DFT results

At the PBE level, Ge3Si (space group Cm) shows a unit-cell edge length a of 13.31 angstrom, a cell length b of 4.018 angstrom, a unit cell dimension c of 11.35 angstrom, a crystal density of 4.464 g/cm3, an average nearest-neighbor distance ⟨dNN⟩ of 2.433 angstrom and a conventional-cell β of 115.2 deg.